{"formula": "monoclinic In4TeSe2S", "sg": "Pm, monoclinic", "xc": "PBEsol+D3(BJ)", "harmonic mean of the directional hole effective masses [m0]": 0.155}
{"formula": "tetragonal CaRhN", "sg": "P4_2/mmc, tetragonal", "xc": "r²SCAN", "length of lattice vector a [angstrom]": 3.730, "c-axis lattice parameter [angstrom]": 6.980}
{"formula": "CuMn4GaSe8", "sg": "I-4m2", "xc": "GGA-PBEsol", "average DOS within approximately ±0.4 eV of the Fermi level [states/eV per atom]": 0.653, "DOS spin polarization near EF [%]": -4.03, "highest spin moment of any atom [Bohr magnetons]": 3.415}
{"formula": "trigonal SrMn2F6", "sg": "P-31m, trigonal", "case": "(10-11)-oriented surface, thickness t = 10.5 Å", "xc": "r²SCAN", "total magnetic moment per atom [μB per atom]": 1.11}
{"formula": "orthorhombic BaPbHf2O6", "sg": "Amm2, orthorhombic", "case": "Ga-on-Pb substitution (Ga_Pb), 1 of 4 replaced", "xc": "GGA-PBEsol", "calculated energy gap between occupied and unoccupied states [eV]": 0.743}
{"formula": "rhombohedral CsRb2Ag3P2", "sg": "R-3m, rhombohedral", "xc": "HSE", "incompressibility [GPa]": 23}
{"formula": "rhombohedral W6Ag", "sg": "R-3, rhombohedral", "case": "(11-20)-oriented surface, thickness t = 11.9 Å", "xc": "EAM (force field)", "γ_surf [J/m²]": 3.18}
{"formula": "trigonal Pd2AuAgSn4", "sg": "P-3m1, trigonal", "case": "neutral interstitial C (C_i), 32-atom supercell, referenced to the pure elements", "xc": "r²SCAN", "remark": "doubtful", "E_f [eV]": 3.78}
{"formula": "monoclinic Sn3Ge3Si4", "sg": "Cm, monoclinic", "case": "neutral interstitial Ge (Ge_i), 30-atom supercell, referenced to the pure elements", "xc": "LDA", "remark": "doubtful: it includes the strain energy of another functional's geometry", "E_f [eV]": 2.64}
{"formula": "monoclinic KIrTe2", "sg": "C2/m, monoclinic", "xc": "LDA", "remark": "doubtful", "electron effective mass m* [m0]": 0.22}
{"formula": "YScGe2", "sg": "Pmc21", "case": "(010) surface, 16.7 Å film", "xc": "HSE", "calculated energy band gap [eV]": 0.00}
{"formula": "orthorhombic Pt2GeBi", "sg": "Pbcm, orthorhombic", "xc": "GGA-PBEsol", "remark": "without LO-TO splitting", "top zone-centre optical mode [1/cm]": 228}
{"formula": "Ti2TaMn", "sg": "P4/mmm", "case": "(110) surface, 12.6 Å film", "xc": "optB88-vdW", "calculated energy band gap [eV]": 0.00}
{"formula": "orthorhombic Nb2O5", "sg": "Pbam, orthorhombic", "xc": "r²SCAN", "remark": "doubtful", "harmonic mean of the directional hole effective masses [m0]": 4.325}
{"formula": "PtSe", "sg": "P42/m", "case": "(101) surface, 9.6 Å film", "xc": "GW (G₀W₀@r²SCAN)", "calculated Eg^dir [eV]": 0.953}
{"formula": "tetragonal U2SbN2", "sg": "I4/mmm, tetragonal", "xc": "LDA", "enthalpy of formation [eV per atom]": -1.27}